First-principles data

| Compound | Symmetry | Functional | Formation enthalpy [eV/atom] |
|---|---|---|---|
| monoclinic MnV₅N₃ | Cm | r²SCAN | -0.95 |
| monoclinic Ba₂HfReN₅ | P2₁/c | r²SCAN | -1.06 |
| orthorhombic CaZrWN₄ | Pnma | r²SCAN | -1.29 |
| orthorhombic Ba₂Bi₂OSe₄ | P2₁2₁2₁ | r²SCAN+rVV10 | -1.53 |
| ZnBeWMoN4 | R3m | r²SCAN | -0.63 |
| monoclinic Ac₂SiO₅ | P2₁/c | r²SCAN | -3.59 |
| monoclinic Cu₂MnHfS₄ | Pc | r²SCAN+rVV10 | -1.03 |
| orthorhombic Y₂ZrGeSe₆ | Pnnm | r²SCAN+rVV10 | -1.55 |